DFT results

1. tetragonal RuSc2Mg (space group P4/mmm, tetragonal), on the lattice of MgSc2Zr: MACE-MPA-0 (machine-learned potential) lowest zone-center optical phonon frequency (negative if imaginary) 93.78 cm-1
2. BiSb3S4Te2 (space group Cm): MACE-MPA-0+D3(BJ) (machine-learned potential) lowest zone-center optical phonon frequency (negative if imaginary) 47.33 cm-1
3. cubic InY3N (space group Pm-3m, cubic), +1.5% biaxial strain in the (001) plane: PET-OMat-S (machine-learned potential) lowest zone-center optical phonon frequency (negative if imaginary) 103.1 cm-1
4. orthorhombic BeSiAs2 (space group Pna2_1, orthorhombic): r²SCAN lowest zone-center optical phonon frequency (negative if imaginary) 90.53 cm-1
5. rhombohedral AuAg3S2 (space group R32, rhombohedral): PET-OMAD-S+D3(BJ) (machine-learned potential) lowest zone-center optical phonon frequency (negative if imaginary) 16.90 cm-1
6. Ga3AlSb3N (space group Pmm2): r²SCAN lowest zone-center optical phonon frequency (negative if imaginary) 52.22 cm-1
7. trigonal SiGe (space group P3m1, trigonal), +3% biaxial strain in the (0001) plane: PET-MAD-S 1.6 (machine-learned potential) lowest zone-center optical phonon frequency (negative if imaginary) 57.53 cm-1
8. tetragonal Rb2Ca2SbBi (space group P4mm, tetragonal), +1.5% uniaxial strain along [100]: PBEsol lowest zone-center optical phonon frequency (negative if imaginary) 41.77 cm-1
9. monoclinic Si3Se4 (space group C2/m, monoclinic): PBEsol lowest zone-center optical phonon frequency (negative if imaginary) 88.72 cm-1
10. Mg2Cd2STe3 (space group Cm), at 1 GPa: PBEsol lowest zone-center optical phonon frequency (negative if imaginary) 30.06 cm-1
11. tetragonal SnZn2SrGe (space group I4mm, tetragonal): PBEsol lowest zone-center optical phonon frequency (negative if imaginary) -54.04 cm-1
12. monoclinic Cu2SiS3, +1.5% biaxial strain in the (001) plane: PBEsol lowest zone-center optical phonon frequency (negative if imaginary) 67.30 cm-1
13. rhombohedral Ga3Al4P6Bi (space group R3m, rhombohedral): PET-MAD-S 1.6 (machine-learned potential) lowest zone-center optical phonon frequency (negative if imaginary) 31.70 cm-1
14. tetragonal magnesium gallium selenide (MgGa2Se4) (space group P-42m, tetragonal): PBEsol+D3(BJ) lowest zone-center optical phonon frequency (negative if imaginary) 70.73 cm-1
15. trigonal KSbS2 (space group P-3m1, trigonal): HSE06 lowest zone-center optical phonon frequency (negative if imaginary) -47.08 cm-1
16. Pt2Mo-type Ni2V (space group Immm, orthorhombic): r²SCAN lowest zone-center optical phonon frequency (negative if imaginary) 188.4 cm-1